Calculated properties

crystal	symmetry	system	functional	remark	result
surface reaction CH3CH2I_ads → CH3CHI_ads + H_ads on Ru(0001) with 5.9 × 10¹⁴ cm⁻² of preadsorbed Cl	-	slab cell with a surface area of 1.02 nm²	harmonic transition-state theory on rev-vdW-DF2	this method missed its lab check on clean surfaces' barriers; the barrier may be too high, as the path starts above the reactants' lowest state; any barrier to entering the layer is left out	log₁₀ of the reaction probability per gas-surface collision at 300 °C, without blocking by the layer -1.8
fluorinated wz-ZnO(0001), 5.6 bridging F/nm²	-	etch step *ZnF2 + *O + HF(g) + HF(g) → *ZnF2-F + *O-H + HF(g), where F is shared with Zn and Zn (HF splitting its H-F bond over ZnF2 and O, with a second HF as the proton's relay), A_cell = 1.08 nm²	rev-vdW-DF2//r2SCAN+rVV10	not checked against measurements; a barrierless path may exist; a higher saddle may lie on the way; other bonds change too; the polar slab has an unscreened field; the product isn't quite the equation's; the saddle covers only a later part of the step; the saddle covers only part of the step	transition-state energy relative to the adsorbed products 0.24 eV
V_O defect in the vicinity of the interface between Al2O3 and the In-terminated (001) surface of InP	-	4.6 Å into the amorphous Al2O3 from interface 1, the upper cation-terminated (001) face of InP against Al2O3, at a site bonded to 3 Al, Fermi level at the VBM of InP, against O2 molecules	r²SCAN	one site in one model; a charge may be bound only by the small cell; a lower structure may be missing; not checked against measurements	E_f (q = +2) 1.88 eV
hydroxylated m-HfO2(-111) with 2.3 terminal and 2.3 bridging OH groups per nm²	-	band of the umbrella of CH3 bonded to C (2 modes per cell) at the reacting site after the step O-H* + GaEt3 → O-GaEt2* + C2H6, 1.3 nm² per periodic cell	r2SCAN+rVV10	such values missed their lab check in r2SCAN+rVV10; the product may have lower forms	harmonic wavenumber of the lowest mode in the band 1376 cm-1; maximum harmonic wavenumber among the band's modes 1389 cm-1
HZO	Pc	Mn_Hf, polar orthorhombic phase, Hf and Zr in alternate (001) planes, charge -2, spin 5/2, about C1 symmetry, nucleus: O with 1 Hf at 2.08 Å, 2 Zr at 2.11 to 2.20 Å and 1 Mn at 2.34 Å, 2.34 Å from the atom with the most spin	r2SCAN on HSE06 geometries	in a test radical the isotropic part was over 25% off the all-electron value	isotropic hyperfine interaction with the oxygen-17 nucleus -6.87 MHz; anisotropic ¹⁷O hyperfine coupling constant b (A∥ = a + 2b) -1.27 MHz
(110)-oriented silicon in which every top surface atom carries one H atom	-	etch step (*Si)SiCl3 → *SiCl + SiCl2(g) (SiCl2 leaving; once the site has reacted with 2 HCl), A_cell = 1.25 nm²	transition-state theory on HSE06-D3(BJ)//r2SCAN+rVV10 with a CCSD(T) cluster correction	r2SCAN+rVV10 missed its lab check on barriers; a higher saddle may lie on the way; a lower path may exist; other bonds change too	log (base 10) of the elementary rate constant for barrier crossing, in 1/s, at a temperature of 25 °C 0.2; log (base 10) of the elementary rate constant for barrier crossing, in 1/s, at a temperature of 250 °C 5.6; log (base 10) of the elementary rate constant for barrier crossing, in 1/s, at a temperature of 600 °C 8.4
gas–solid reaction 5 Mo(CO)6(g) + Si3H8(g) → Mo5Si3(s) + 30 CO(g) + 4 H2(g)	-	-	ωB97M-V with measured sublimation enthalpies and rev-vdW-DF2's formation energy of the solid	this method missed its lab check	enthalpy of reaction at 298 K 6.94 eV
amorphous Ga-Zn-O with Ga:Zn = 1:1	-	Zn atom (neighbours O at 1.85, 1.92 and 1.95 Å; nearest metal Ga at 2.64 Å; 2.34 Å from the defect) at an O vacancy (charge +2; the missing O was bonded to 1 Ga and 3 Zn; nearest metals Ga at 2.1 Å, Zn at 2.2 Å, Zn at 2.3 Å, Zn at 2.4 Å and Zn at 3.7 Å)	HSE06 on r2SCAN geometries	such values missed their lab check; a learned potential made the glass	zinc-67 quadrupolar coupling C_Q 49.6 MHz; η (EFG) 0.72